hydroxylated β-Ga2O3(010) with 5.8 terminal OH nm⁻² plus 5.8 bridging OH nm⁻², reaction O-H* + SiH2Cl2 → O-SiH2Cl* + HCl (first ligand exchange), slab area 1.37 nm² per cell / transition-state theory on r²SCAN+rVV10 (remark: this method missed its lab check on barriers; a higher saddle may lie on the way; a lower path may exist; other bonds change too) / log10(r/s⁻¹) per free site from the gas at 1 Torr and 100 °C 2.4 / log10(r/s⁻¹) per free site from the gas at 1 Torr and 200 °C 2.0 / log10(r/s⁻¹) per free site from the gas at 1 Torr and 300 °C 1.8 / log10(r/s⁻¹) per free site from the gas at 1 Torr and 400 °C 1.7
otherwise clean (110)-oriented GaSb surface, reaction PH3(g) + CH3* → PH2* + CH4(g) (exchange with a surface group; the molecule's H atom bonds to the surface group's C atom, and the rest of the molecule stays on the surface) at a surface Ga atom, H bonded to a neighbouring Sb, A = 1.58 nm² per cell / transition-state theory on ωB97M-V//r²SCAN+rVV10 (remark: not checked against measurements) / log10(rate/s⁻¹) per free site from the gas at 1 Torr, 400 °C -3.4 / log10(rate/s⁻¹) per free site from the gas at 1 Torr, 550 °C -2.5 / log10(rate/s⁻¹) per free site from the gas at 1 Torr, 700 °C -1.8 / log10(k/s⁻¹) from the adsorbed state at 400 °C 1.1 / log10(k/s⁻¹) from the adsorbed state at 550 °C 3.0 / log10(k/s⁻¹) from the adsorbed state at 700 °C 4.4